DFT results

HgZn2SeTe2 (space group Imm2) | Stillinger-Weber (force field) | polycrystalline shear modulus in the Voigt-Reuss-Hill approximation: 21.34 GPa | modulus of elasticity (Hill average): 56.77 GPa | Hill-averaged Poisson ratio: 0.330 | polycrystalline P-wave velocity: 3.584 km/s | vt (polycrystal): 1.806 km/s | θD from the mean sound velocity: 198.2 K
RbCd4P2As (space group P4/mmm) | PBEsol | polycrystalline shear modulus in the Voigt-Reuss-Hill approximation: 12.69 GPa | modulus of elasticity (Hill average): 33.47 GPa | elastic tensor component C11: 81.61 GPa | elastic tensor component C12: 15.23 GPa | elastic tensor component C13: 14.25 GPa